Simulation summary

Compound & Case & Theory & Remark & Result \\
\hline
hydrogenated silicon nitride glass (SiN:H, H atomic fraction 20%) represented by Si$_{44}$N$_{62}$H$_{26}$ & reaction Si-N + CH3OH → Si-OCH3 + H-N of one molecule with one Si-N bond, at one 1.79 Å bond picked for a low transition state, with the attacked Si bonded to 1 H and 3 N, and the leaving N to 1 H and 2 Si at angles of 119° and 126° to the bond, with the molecule beside it, before it reacts & r2SCAN+rVV10 & the glass is a bond-switching model & distance from the attacked Si to the leaving N 1.80 Å; distance from the attacked Si to the molecule's O 3.60 Å; distance from the molecule's O to the transferred H 0.98 Å; distance from the leaving N to the transferred H 2.53 Å \\
hydrogenated a-SiCN containing 39 atom % H (Si$_{36}$N$_{22}$C$_{28}$H$_{54}$ supercell) & reaction Si-N + H2 → Si-H + H-N of one molecule with one Si-N bond, at one 1.79 Å bond picked for a low transition state, with the attacked Si bonded to 1 N and 3 C, and the leaving N to 3 Si at angles of 106° and 115° to the bond, in the product & r2SCAN+rVV10 & the glass is a bond-switching model & distance from the attacked Si to the leaving N 3.07 Å; distance from the attacked Si to the molecule's attacking H 1.48 Å; distance from the molecule's attacking H to the transferred H 2.05 Å; distance from the leaving N to the transferred H 1.02 Å \\